First-principles data

| crystal | symmetry | system | theory | remark | net unpaired spin inside the atomic Voronoi polyhedron [electrons] |
|---|---|---|---|---|---|
| α-quartz SiO2 | P3221 | F on O's site next to P on Si's site, charge +1, spin 1/2, about C1 symmetry, nucleus: P with 3 O at 1.53 to 1.55 Å, part of the defect and with the most spin | PBEsol on HSE06 geometries | this charge is never the stable one | 0.534 |